Within PBEsol, a 4-atom Pt cluster on bare TiN(100) (unreacted with the surface) (remark: the same calculation in r2SCAN+rVV10 missed its lab check; a larger cell may hold a lower, longer shape) is found to have an energy of the heaped or upright form less the flat-lying form of -0.90 eV.

An O atom (bonded to 2 Ga and 1 Zn; to 1 In, 1 Ga and 2 Zn without the defect; 3.51 Å from the defect) at an O vacancy holding one H (charge +1; as H on metal; the missing O was bonded to 1 In and 2 Ga; nearest metals Zn at 2.0 Å, In at 2.3 Å, Ga at 2.7 Å, Ga at 3.1 Å and Ga at 3.4 Å) in In-Ga-Zn oxide (amorphous, 1:4:1 metal atomic ratio) was studied in LAK on r2SCAN geometries (remark: such values missed their lab check; a learned potential made the glass; includes a lasting rearrangement of the glass), where its quadrupole coupling C_Q of ¹⁷O equals -5.68 MHz.

Within PBEsol, Hf0.5Zr0.5O2 with the monoclinic P21/c structure and 6.25% cationic substitution by Ce (Hf15Zr15Ce2O64 SQS supercell, one configuration, matched to the polar phase's (001) plane at 0% biaxial strain, own lowest-energy orientation) (remark: not checked against measurements) is found to have a mean static permittivity (at fixed strain) of 20.3, a static permittivity normal to the film (at fixed strain, with its long axis along the film's normal and its twofold axis in the film's plane) of 17.1, a mean optical permittivity of 5.30, a lowest principal static permittivity (at fixed strain) of 16.8, a middle principal static permittivity (at fixed strain) of 21.5 and a highest principal static permittivity (at fixed strain) of 22.6.

Within rev-vdW-DF2, the reaction 2 RuCp2(g) + 6 SiH3Cl(g) → Ru2Si3(s) + 3 SiCl2(g) + 10 C2H2(g) + 9 H2(g) (remark: this method missed its lab check, putting depositions too far uphill) is found to have an electronic reaction energy of 21.44 eV, a reaction free energy with each gas at 1 bar (200 °C) of 10.16 eV, a reaction free energy with each gas at 1 bar (300 °C) of 8.07 eV and a reaction free energy with each gas at 1 bar (400 °C) of 5.97 eV.

Within HSE06-D3(BJ)//r2SCAN+rVV10, the reaction Al(hfac)* + 2 F* → Al vacancy + AlF2(hfac)(g) at a top Al atom (originally bonded to 2 O and 2 F) on non-crystalline Al2O3 with 7.2 F atoms per square nanometre (periodic surface cell, 1.11 nm² in area) (remark: not checked against measurements; one patch of a glass that a learned potential made; the surface is metastable, as it has a lower form) is found to have a desorption energy of the etch product of 2.83 eV.

Within RPBE, a nickel-site vacancy (VNi) in orthorhombic Ni2Si (Pnma) (remark: the same calculation in r2SCAN missed its lab check on diffusion in compounds) is found to have a migration barrier (along a) of 1.17 eV, an activation energy of diffusion, formation plus migration (along a, stoichiometric crystal at 300 °C) of 1.98 eV, a migration barrier (along b) of 0.81 eV, an activation energy of diffusion, formation plus migration (along b, stoichiometric crystal at 300 °C) of 1.61 eV, a migration barrier (along c) of 0.96 eV and an activation energy of diffusion, formation plus migration (along c, stoichiometric crystal at 300 °C) of 1.77 eV.

Within r2SCAN, an In atom (bonded to 6 O; 2.74 Å from the defect) at an O vacancy holding two H (charge +2; as one H on metal and a hydroxyl; the missing O was bonded to 2 In and 2 Zn; nearest metals In at 2.0 Å, Zn at 2.1 Å, In at 2.7 Å, Zn at 3.3 Å and Zn at 3.4 Å) in amorphous In-Zn-O with In:Zn = 2:1 (remark: such values missed their lab check, which had only other elements; a learned potential made the glass; the sign means little, as η is near 1) is found to have a quadrupole coupling C_Q of ¹¹⁵In of -168 MHz and a field-gradient asymmetry η of 0.95.

Within RPBE//r2SCAN+rVV10, the etch reaction HfF4(s) + HCl(g) → HfF3Cl(g) + HF(g) of bulk crystalline HfF4 (C2/c) (remark: only r2SCAN+rVV10 has a lab check's verdict) is found to have an overall reaction energy per atom removed of 0.69 eV.

Within r2SCAN-D4//PBE0-D3(BJ), the gas-phase reaction Al(iBu)3 + NH3 → Al(iBu)2(NH2) + isobutane (remark: not checked against measurements; the barrier from the reactants' complex may be much higher) is found to have an activation enthalpy at 298 K (one step, from separated reactants) of -0.6 kJ/mol.

Within r2SCAN, an O atom (bonded to 1 In, 1 Ga and 1 Zn; 2.60 Å from the defect) at interstitial H (charge -1; as a hydroxyl; nearest metals Zn at 2.6 Å, In at 2.7 Å, In at 2.7 Å, Zn at 2.9 Å and In at 2.9 Å) in In-Ga-Zn oxide (amorphous, 2:1:2 metal atomic ratio) (remark: not checked against measurements; a learned potential made the glass; it may ionize in a larger cell; metals trap two of the electrons, and in HSE06 such forms are almost never as stable as charge +1; without the cell's charged background, about 0.2 eV higher per unit of positive charge; with the core hole its sign may differ) is found to have an initial-state O 1s binding-energy shift (relative to its element's mean in the defect-free film) of 0.19 eV and an initial-state O 1s binding-energy shift (relative to the same atom without the defect) of -0.21 eV.

The reaction C2H5O* + H2 → EtOH + H* at a full inhibitor layer of ethanol (bound by EtOH + OH* → C2H5O* + H2O; 5.6 per nm²) on Cu2O(100) surface bearing 5.6 bridging OH groups per nm², representing the native oxide of copper (1.43 nm² slab cell, gas phase at 10 Pa) was studied in transition-state theory on r2SCAN+rVV10 (remark: this method missed its lab check on layers' densities and losses), where its Arrhenius activation energy of the reaction from the adsorbed state (250 °C) equals 1.09 eV, its log10 of the prefactor of the reaction from the adsorbed state in s⁻¹ (250 °C) equals 9.4, its log10 of the rate constant of the reaction from the adsorbed state in s⁻¹ (250 °C) equals -1.1, its log10 of the reverse rate constant in s⁻¹ (250 °C) equals 9.9 and its log10 of the reaction probability per collision (250 °C) equals -13.2.

The etch step (*O)2SiF2 + HBr(g) → (*O)SiBrF2 + *OH (HBr breaking the Si-O back bond; once the site has reacted with 1 HF) on single-silanol-terminated (101) surface of α-cristobalite SiO2 with a hydroxyl density of 4.9 nm⁻² (simulation box with 1.63 nm² in-plane area) was studied in HSE06-D3(BJ)//r2SCAN+rVV10 with a ωB97M-V cluster correction (remark: not checked against measurements), where its adsorption energy before reaction (negative if bound) equals -0.44 eV and its reaction energy (from the separated reactants to the product) equals 0.27 eV.